First-principles data

Formula, Space group, Functional, Occupied Ru d-band center [eV]
CsCl-type RuSi, Pm-3m, DFT (LDA), -3.62
cubic TaRu16Si15, "Fm-3m, #225", DFT (r2SCAN), -3.89